Pbca-ZrO2 (antipolar orthorhombic polymorph), clamped to the polar phase's (101) plane at 0% biaxial strain, in its own lowest orientation | HSE06 on r2SCAN+rVV10 geometries (remark: not checked against measurements) | energy relative to the polar Pca21 film: -6.2 meV per formula unit
Hf0.5Zr0.5O2 (Pca2₁) doped with Sn at 6.25% of the cation sublattice, clamped to the polar phase's (111) plane at -2% biaxial strain, in its own lowest orientation, one quasi-random Hf15Zr15Sn2O64 cell | LDA (remark: not checked against measurements) | energy relative to the polar Pca21 film: -0.4 meV per formula unit